Calculations on Ni3Sn2 in Pnma (+1% biaxial strain in the (001) plane) with DFT (PBEsol) yield a calculated energy gap of 0.00 eV.

With GW (G0W0 from LDA), we obtain for hexagonal MoSeTe in P6$_3$mc (at 2 gigapascals) (remark: doubtful) a calculated energy gap of 0.55 eV.